β-Si3N4(0001) surface with initial F and NH coverages of 6.0 and 6.0 nm⁻², respectively, after uptake of 4.0 HF per nm², 1.50 nm² supercell
functional: r2SCAN+rVV10
remark: a rebuilt layer, which a real surface needn't reach
mean Bader charge before the modification (surface Si bonded to 1 F of the added atoms): 3.22 e
mean Bader charge after the modification (surface Si bonded to 1 F of the added atoms): 3.26 e
mean length of the intact back bonds to N before the modification (surface Si bonded to 1 F of the added atoms): 1.737 Å
mean length of the intact back bonds to N after the modification (surface Si bonded to 1 F of the added atoms): 1.719 Å

first transition state in the aqueous cleavage of the Ge-O bond of Ge(OH)3-OH by H2O2 (keeping its O-O bond), 3 further explicit waters, etchant at 1 mol/L, associative path; at this point: Ge-O forms and 2 H transfers
functional: B3LYP-D4/C-PCM
Ge-O distance (bond to the leaving group): 1.865 Å
magnitude of the imaginary frequency: 574 cm-1
Ge-O distance (forming bond): 1.982 Å
angle between the forming bond and the bond to the leaving group: 176 degrees